Simulation summary

[GGA-PBE] LaScAl2O6 in P4/mmm, P = 5 GPa: cell length a = 3.703 Å, unit cell dimension c = 7.392 Å, density = 5.470 g/cm3, mean distance to the closest neighbouring atom = 1.985 Å, shortest center-to-vertex distance in the Sc coordination polyhedron = 2.557 Å, first-shell Sc bond distance (max.) = 2.618 Å